Simulation summary

RPBE run on Ag2 cluster adsorbed on clean NiAl(110), most stable configuration found, no reaction with the surface (remark: the same calculation in r2SCAN+rVV10 missed its lab check) finished: energy gain per atom on clustering of isolated adatoms (positive if clustering is favorable) = 0.01 eV, reaction energy for cluster(N) → cluster(N−1) + isolated adatom, all adsorbed = 0.03 eV, energy per metal atom referenced to the bulk phase of the metal = 0.03 eV, E_bind per atom, free-atom reference (positive = stable) = 1.98 eV
transition-state theory on optB88-vdW//r2SCAN+rVV10 run on bare TiSi2 (C54) (001), reaction Si(nPr)(OMe)3 → Si(nPr)(OMe)2* + OMe* (Si(nPr)(OMe)3 = trimethoxy(propyl)silane), 1.57 nm² supercell, gas pressure 10 Pa (remark: r2SCAN+rVV10 missed its lab check on sticking probabilities; a lower, reacted state exists; includes a rearrangement of the surface; other bonds change too; the product can fall back, so it assumes a further step that takes 1 s; the slab has a lower form) finished: log10 of the net rate per site in s⁻¹ at 150 °C, ignoring competing reactions = 1.2, log10 of the net rate per site in s⁻¹ at 250 °C, ignoring competing reactions = 1.1, log10 of the net rate per site in s⁻¹ at 350 °C, ignoring competing reactions = 0.9, log10 of the net rate per site in s⁻¹ at 450 °C, ignoring competing reactions = -0.9
RPBE//rev-vdW-DF2 run on H2 adsorbed on (CH3)3CN-precovered Mo(110) with 2.9 (CH3)3CN per nm², periodic surface cell of 1.75 square nanometres (remark: the same calculation in rev-vdW-DF2 missed its lab check on clean surfaces; an adsorbed state may be short-lived; it may split as it lands; the clean surface's cell may differ in width) finished: ΔE_ads relative to the clean surface (positive = weaker adsorption) = 0.14 eV
r2SCAN+rVV10//rev-vdW-DF2 run on CH2C* → CH2* + C* on Pt(111) (remark: the same calculation in rev-vdW-DF2 missed its lab check) finished: forward barrier E_a,fwd, referenced to the adsorbed reactant = 2.07 eV
HSE06 on r2SCAN+rVV10 geometries run on freestanding anatase (I41/amd) TiO2 (112) slab with 6 cation layers, adsorbate density 1 H2O/29 Å² on each face (remark: this method missed its lab check; sensitive to the arrangement of H; the k-mesh can miss a band edge) finished: IP (bulk VBM, average of both sides) = 8.10 eV
DD-RSH-CAM run on HfZrO4 [Cmmm], Er on Zr's site (remark: a lower state may be missing; this method missed its lab check on levels) finished: zero-phonon line energy E_ZPL for capture of an electron by the defect with charge 0 = 5.15 eV, Franck–Condon shift for electron capture at charge 0 = 1.56 eV, mean phonon energy E_ph for capture of an electron by the 0 charge state = 50 meV, lower bound on the Huang–Rhys factor S for electron capture in charge state 0 = 31.6, classical barrier for electron capture by multiphonon emission at a center of charge 0 = 2.05 eV, luminescence band maximum for radiative capture of an electron by the defect with charge 0 = 3.58 eV
RPBE//rev-vdW-DF2 run on reaction Ru(cyclo[CH2CHCHCHCHCH])* → Ru* + cyclo[CH2CHCHCHCHCH]* on Ru(0001) precovered with 9.8 O per nm², periodic surface cell of 1.02 square nanometres (remark: the barrier may be too high, as the path starts above the reactants' lowest state; the layer rearranges into a higher form than its reference, and a lower one may exist; the clean surface's value is doubtful; DFT didn't follow the whole path; it binds differently on the clean surface) finished: ΔΔE_TS (covered − clean, each vs. gas phase) = 2.71 eV
HSE06 ΔSCF on r2SCAN+rVV10 geometries run on bare, unpassivated amorphous InGaZnO4, O atom (bonded to H and C, and to Zn of the surface; donating an H bond to O) of intact adsorbed iPrOH, at a coverage of 0.86/nm² (remark: its lab check passed, but had no case like this; one small patch, and a learned potential made the glass) finished: O 1s XPS peak position on a binding-energy scale zeroed at the adsorbate-free surface's vacuum level and calibrated with one measured line = 538.74 eV, O 1s binding energy shift relative to the substrate peak = 2.69 eV